DFT results

crystal	space group	case	theory	remark	result
Si (silicon)	Fd3̄m	brittle cleavage along a (111) sheet of P solutes occupying Si lattice sites, P areal density 1.95 nm⁻², i.e. 1 per 4 in-plane primitive cells, uncharged cell, interlayer spacing 2.36 Å at the cut	PBEsol on rescaled r2SCAN geometries	not checked against measurements; may depend on the slab's thickness; less certain, as the guest may lift the face's reconstruction	change in relaxed work of separation per P atom (bulk-to-surface segregation energy, negative if embrittling) -0.72 eV; relative change in relaxed work of separation with respect to the pure crystal -8.0 %; relaxed work of separation W_sep (both surfaces combined) 2.61 J m-2
Ru (ruthenium)	P6₃/mmc	brittle cleavage along a (0001) sheet of P solutes occupying Ru lattice sites, P areal density 3.95 nm⁻², i.e. 1 per 4 in-plane primitive cells, uncharged cell, interlayer spacing 2.13 Å at the cut	RPBE on rescaled r2SCAN geometries	the same calculation in r2SCAN missed its lab check	change in relaxed work of separation per P atom (bulk-to-surface segregation energy, negative if embrittling) -1.64 eV; relative change in relaxed work of separation with respect to the pure crystal -20.9 %